formula	system	theory	remark	result
(101) face of α-cristobalite (SiO$_2$) bearing 4.9 single silanols (≡Si–OH) per square nanometre	reaction O-Ta(NMe2)4* + N2H4 → O-Ta(NMe2)3(NHNH2)* + HNMe2 (co-reactant's ligand exchange; following O-H* + Ta(NMe2)5 → O-Ta(NMe2)4* + HNMe2; the grafted Ta is bonded to one O of the surface), 1.63 nm² cell	HSE06-D3(BJ)//r2SCAN+rVV10	-	theoretical E$_{LUMO}$ − E$_{HOMO}$ of the thin slab before the step (surface states counted) 4.72 eV; top of the slab's occupied states referenced to vacuum before the step -5.68 eV; slab LUMO energy relative to vacuum before the reaction step -0.96 eV; theoretical HOMO–LUMO gap of the thin slab after reaction (including surface states, any gaseous by-product removed) 4.79 eV; top of the slab's occupied states referenced to vacuum after the step once any gaseous product has left -5.84 eV; slab LUMO energy relative to vacuum after the reaction step (any gaseous product removed) -1.05 eV
β-Si$_3$N$_4$(0001) surface with 6.0 F atoms and 6.0 NH groups per nm²	etch step (*N)2SiF2 + HF(g) + H2O(g) → (*N)SiF3 + *NH + H2O(g) (HF breaking the Si-N back bond, with H2O as the proton's relay; once the site has reacted with 1 HF; the site also has a dative bond to *NH2), 1.50 nm² cell	r2SCAN+rVV10	one edge is a state of the slab's back; other bonds change too	theoretical HOMO–LUMO gap of the thin slab after the step (including surface states, any gaseous product removed) 4.62 eV
hydrogen-passivated Si$_{0.5}$Ge$_{0.5}$(100)-2×1 surface with a single H bonded to every dimer atom	etch step H2O2(g) → H2O (near the surface, with no covalent bond to it) + O (on the site's neighbour Si and a further Ge), with the surface's Si-Ge parted (the first reaction of H2O2 near the Si-Si back bond of (*Ge)(*GeH)(*Si)SiH), near the site: one Si that starts bonded to Si at 2.36, Si at 2.36, Si at 2.39 and Ge at 2.41 Å, 1.22 nm² cell	r2SCAN+rVV10	its k-points omit Γ, so the gap may be too wide; one random arrangement of the alloy	theoretical thin-slab energy gap before the reaction step, taking surface states into account 1.68 eV; theoretical band gap of the thin slab at the transition state, including surface states 0.97 eV; theoretical electronic gap of the thin slab model with surface-bound products, counting surface states 1.72 eV
silicon (100) surface in the 2×1 reconstruction with one hydrogen atom at each end of every dimer	etch step (*Si)2(*SiH)SiF + HF(g) + H2O(g) → (*Si)(*SiH)SiF2 + *SiH + H2O(g) (HF breaking the Si-Si back bond, with H2O as the proton's relay; doped with P; P in place of a subsurface Si, two bonds from the site), 1.18 nm² cell	HSE06-D3(BJ)//r2SCAN+rVV10	its k-points omit Γ, so the gap may be too wide	theoretical band gap of the thin slab at the transition state, including surface states 1.08 eV